When AuK2Sb (space group Cmcm) is calculated with HSE06, the theoretical minimum direct band gap is 1.58 eV and the theoretical band gap in the presence of spin-orbit coupling is 1.39 eV.

When In2MgGeN4 (space group Pc) is calculated with r2SCAN+rVV10, the volume is 13 Å^3/atom.